DFT results

## AuRhO2 in R-3m
DFT-r2SCAN results
crystallographic density D$_x$: 10.81 g/cm³
average distance from each atom to its closest neighbor: 2.053 Å
a: 3.100 Å
c lattice constant: 18.38 Å
average Rh-site bond length (6 nearest neighbors): 2.049 Å

## CInOSc in R$\bar{3}$m, No. 166
DFT-r2SCAN results
crystallographic density D$_x$: 5.566 g/cm³
average distance from each atom to its closest neighbor: 2.223 Å
a: 3.433 Å
c lattice constant: 32.92 Å
average In-site bond length (4 nearest neighbors): 2.207 Å